Ga2Al3P4As (space group No. 160) by PET-OMat-S (machine-learned potential) (remark: without LO-TO splitting) → highest phonon wavenumber at q = 0 (without LO–TO splitting) 442 cm-1
CsHgSb (space group P63/mmc), Ge substituting for Sb, 1 in 8 by revTPSS (remark: doubtful) → net spin magnetisation per cell 0.438 μ_B, highest spin magnetic moment among all atomic sites 0.053 μ_B